DFT results

| crystal | symmetry | case | theory | remark | result |
|---|---|---|---|---|---|
| low-density a-InGaZnO4 model with ρ = 5.53 g·cm⁻³ | - | Ga atom (bonded to 4 O; 2.48 Å from the defect) at an O vacancy (charge 0; the missing O was bonded to 1 In and 2 Ga; nearest metals Ga at 1.6 Å, In at 1.7 Å, Ga at 2.5 Å, Zn at 3.0 Å and Ga at 3.5 Å) | LAK on r²SCAN geometries | such values missed their lab check; a learned potential made the glass | ⁷¹Ga quadrupole coupling C_Q (eQV_zz/h) 19.0 MHz |
| cubic Mo | Im-3m, no. 229 | one oxygen atom captured by a single vacancy, O neighboring 5 Mo, incl. vacancy formation, μ_O from O2(g) | r²SCAN+rVV10 on rescaled r²SCAN geometries | not checked against measurements | heat of solution without zero-point correction 0.12 eV; heat of solution with the ZPE correction calculated in r2SCAN 0.15 eV |